First-principles data

crystal  symmetry  case  functional  remark  ΔE_B(Ga 2p) relative to the perfect crystal (initial state, mean of 2 atoms 2.7 Å from the defect centre) [eV]  ΔE_B(Ga 2p) relative to the perfect crystal (initial state, mean of 2 atoms 2.8 Å from the defect centre) [eV]  ΔE_B(Ga 2p) relative to the perfect crystal (initial state, mean of 2 atoms 4.1 Å from the defect centre) [eV]  ΔE_B(Ga 2p) relative to the perfect crystal (initial state, mean of 2 atoms 4.5 Å from the defect centre) [eV]
wurtzite GaN  P63mc  Be on Ga's site next to Sc on Ga's site, charge -1  r2SCAN  such values missed their lab check, which had only other elements  -0.45  -0.43  -0.43  -0.43